DFT (PBEsol) predicts that Ti7NbN8 [C2/m] has a length of lattice vector a of 19.63 Å, a lattice parameter b of 2.985 Å, a length of lattice vector c of 5.179 Å, a ρ_calc of 5.931 g/cc, a mean nearest-neighbor separation of 2.100 Å and a β (conventional cell) of 94.97 °.
SevenNet-l3i5+D3(BJ) (machine-learned potential) gives HfZrO4 [P21/c] a bulk modulus of 210 GPa.
PET-OMat-S (machine-learned potential) predicts that Fe2PtNi [Cmmm, No. 65] has a G_Hill of 95.84 GPa, an E_VRH of 244.3 GPa, a Poisson's ratio (Voigt–Reuss–Hill average) of 0.275, a longitudinal acoustic velocity (polycrystalline average) of 5.085 km s⁻¹, a S-wave velocity of the polycrystalline material of 2.834 km s⁻¹ and a θD from elastic constants of 402.5 K.
DFT (PBEsol) gives Fe2BiAsO6 [R3, No. 146] (+3% biaxial strain in (0001), no Poisson relaxation) a density of states N(E) averaged over approximately EF ± 0.2 eV of 0.440 states/eV per atom, a spin polarisation near the Fermi level of -98.21 %, a largest local magnetic moment (spin contribution) of 3.534 μ_B and a mean in-plane normal stress in the tension-positive convention of 8.048 GPa.
PBE+D3 gives Bi2Te [P-3m1, No. 164] ((0001) in-plane biaxial strain of +0.75%) (remark: doubtful) a density of states N(E) averaged over approximately EF ± 0.4 eV of 0.563 states/eV per atom.
HSE06@PBE predicts that 6H-silicon carbide [P6_3mc, No. 186] (+2% biaxial strain in (10-10), no Poisson relaxation) has a theoretical Eg (direct) of 4.098 eV. When unstrained SiC (cubic, F-43m) is measured, the smallest direct gap is 6.0 eV (300 K).
r2SCAN meta-GGA gives ZrPN3 [Amm2, No. 38] a formation energy of -1.03 eV atom⁻¹.
DFT (PBEsol) predicts that Al5InAs6 [P31m, No. 157] has a lowest optical-branch frequency at the BZ center (negative for an imaginary mode) of 58.93 cm-1, an average ε∞ of 10.09 and a directionally averaged long-wavelength refractive index of 3.176.